Computed values

Q: What does PBE0-D3(BJ)/SMD//B3LYP-D4 give for the reaction of the SiCN model cluster Si(CH3)(NH2)2-NHSiH3 with HF2⁻ and NH4⁺ in water that breaks the Si–N bond (reactants plus 3 explicit H2O, preformed etchant complex conc. 1 M, associative mechanism) (remark: this method missed its lab check)?
A: The G_rel of the 3rd intermediate (adduct, T = 25 °C, zero at isolated reactants) is -26.9 kJ mol⁻¹, the G(TS4) − G(separated reactants) for H transfer at 25 °C is -8.7 kJ mol⁻¹, the relative Gibbs energy of intermediate 4 (adduct, 25 °C, separated reactants taken as zero) is -6.9 kJ mol⁻¹, the Gibbs free energy of TS5 (H transfer) relative to the separated reactants at 25 °C is 5.0 kJ mol⁻¹, the Gibbs free energy of the fifth intermediate (adduct) relative to the separated reactants at 25 °C is 4.5 kJ mol⁻¹ and the free energy of the sixth transition state (Si-N bond breaking) relative to the isolated reactants at 25 °C is 8.2 kJ mol⁻¹.

Task: estimate the r2SCAN-D4/SMD//B3LYP-D4 result for the bond-cleaving attack of HF, accompanied by H3PO4, on the Si–N bond of the Si3N4 cluster model Si(NH2)(OH)2-NHSiH3 in water (reactants plus 3 explicit H2O, preformed etchant complex conc. 1 M, associative mechanism) (remark: this method missed its lab check).
Answer: G_rel of the 3rd intermediate (adduct, T = 25 °C, zero at isolated reactants) -71.3 kJ mol⁻¹, relative Gibbs energy of TS4 (3 H transfers, 25 °C, separated reactants taken as zero) -30.9 kJ mol⁻¹, relative Gibbs energy of intermediate 4 (adduct, 25 °C, separated reactants taken as zero) -26.7 kJ mol⁻¹, relative Gibbs energy of transition state 5 (Si–O scission, 25 °C, separated reactants = 0) -17.2 kJ mol⁻¹, Gibbs free energy of the fifth intermediate (adduct) relative to the separated reactants at 25 °C -66.0 kJ mol⁻¹ and G_rel of the product complex (25 °C, reference: infinitely separated reactants) -93.4 kJ mol⁻¹

Task: estimate the ωB97M-V/SMD//B3LYP-D4 result for H3O⁺-assisted Si–N scission of Si(OSiH3)(NH2)2-NHSiH3 (SiON cluster model) by H3PO4 in water (reactants plus 3 explicit H2O, preformed etchant complex conc. 1 M, associative mechanism) (remark: this method missed its lab check).
Answer: G_rel of the 3rd intermediate (adduct, T = 25 °C, zero at isolated reactants) -62.5 kJ mol⁻¹, ΔG_TS4 relative to the sum of the isolated reactants (Si-O scission, T = 25 °C) -39.4 kJ mol⁻¹, relative Gibbs energy of intermediate 4 (adduct, 25 °C, separated reactants taken as zero) -61.3 kJ mol⁻¹, Gibbs free energy of TS5 (H transfer) relative to the separated reactants at 25 °C -58.3 kJ mol⁻¹, Gibbs free energy of the fifth intermediate (adduct) relative to the separated reactants at 25 °C -59.9 kJ mol⁻¹ and Gibbs energy of the sixth transition state relative to the separated reactants (Si-O forms, 25 °C) -34.4 kJ/mol

Task: estimate the ωB97M-V/C-PCM//B3LYP-D4 result for HF2⁻ attack on a Sn(OH)3-OSn(OH)3 cluster representing SnO2 with Sn–O bond rupture in aqueous medium (extra explicit waters: 6, etchant: 1 M, path: new group binds to the metal first) (remark: this method missed its lab check; includes the metal's uptake of water; the metal may hold too few waters; forms with a further bridge, which can be much lower, were left out).
Answer: free energy of intermediate 3 with respect to the isolated reactants at 25 °C (bond not yet cleaved, metal bearing a new group other than water) -130.5 kJ mol⁻¹ and G_rel of the product complex (25 °C, reference: infinitely separated reactants) -167.6 kJ mol⁻¹

Task: estimate the LC-ωPBE-D3(BJ)/SMD//B3LYP-D4 result for the aqueous cleavage of the Si-N bond of Si(NHSiH3)(NH2)2-NHSiH3 (a cluster model of silicon nitride) by HF2⁻ with NH4⁺ (3 further explicit waters, etchant at 1 mol/L, its parts already together, associative path) (remark: this method missed its lab check).
Answer: G_rel of the 3rd intermediate (adduct, T = 25 °C, zero at isolated reactants) -48.7 kJ mol⁻¹, relative Gibbs energy of intermediate 4 (adduct, 25 °C, separated reactants taken as zero) -17.4 kJ mol⁻¹, Gibbs free energy of TS5 (H transfer) relative to the separated reactants at 25 °C -10.8 kJ mol⁻¹, Gibbs free energy of the fifth intermediate (adduct) relative to the separated reactants at 25 °C -9.2 kJ mol⁻¹, free energy of the sixth transition state (Si-N bond breaking) relative to the isolated reactants at 25 °C 2.2 kJ mol⁻¹ and G_rel of the product complex (25 °C, reference: infinitely separated reactants) -47.8 kJ mol⁻¹

Q: What does ωB97M-V/C-PCM//B3LYP-D4 give for the acid-hydrolytic rupture of the Si–N linkage of SiF3-NHSiH3 (a molecular model of silicon nitride) by H3O⁺ in aqueous media (6 additional explicit water molecules, 1 M etchant, associative mechanism) (remark: this method missed its lab check)?
A: The G_rel of the 3rd intermediate (adduct, T = 25 °C, zero at isolated reactants) is 2.0 kJ mol⁻¹ and the G_rel of the product complex (25 °C, reference: infinitely separated reactants) is -37.9 kJ mol⁻¹.

Q: What does r2SCAN-D4/SMD//B3LYP-D4 give for the H3PO4-promoted hydrolytic cleavage of the Si(NH2)2-NH bond (Si–N) in cyclic Si(NH2)2NH(SiH2NH)3 (a cluster model for silicon nitride) in water (3 additional explicit water molecules, 1 M etchant, associative mechanism) (remark: this method missed its lab check)?
A: The G_rel of the 3rd intermediate (adduct, T = 25 °C, zero at isolated reactants) is -24.0 kJ mol⁻¹, the relative Gibbs energy of intermediate 4 (adduct, 25 °C, separated reactants taken as zero) is -33.4 kJ mol⁻¹, the relative Gibbs energy of transition state 5 (Si–O scission, 25 °C, separated reactants = 0) is -1.5 kJ mol⁻¹, the Gibbs free energy of the fifth intermediate (adduct) relative to the separated reactants at 25 °C is -62.2 kJ mol⁻¹, the Gibbs energy of the sixth transition state relative to the separated reactants, H transfer, 25 °C is -39.3 kJ mol⁻¹ and the Gibbs energy at 25 °C of the sixth reaction intermediate (adduct) minus that of the separated reactants is -41.4 kJ mol⁻¹.

Task: estimate the PBE0-D3(BJ)/SMD//B3LYP-D4 result for the reaction of H3PO4 with Zr(OH)F2–OZr(OH)3 (model compound for ZrO2) that cleaves the Zr–O linkage in aqueous solution (extra explicit waters: 3, etchant: 1 M, path: new group binds to the metal first) (remark: this method missed its lab check; includes the metal's uptake of water; the metal may hold too few waters; forms with a further bridge, which can be much lower, were left out).
Answer: free energy of intermediate 3 with respect to the isolated reactants at 25 °C (bond not yet cleaved, metal bearing a new group other than water) -120.5 kJ mol⁻¹, ΔG_TS4 relative to the sum of the isolated reactants (Zr-O scission, T = 25 °C) -70.4 kJ mol⁻¹ and G_rel of the product complex (25 °C, reference: infinitely separated reactants) -90.3 kJ mol⁻¹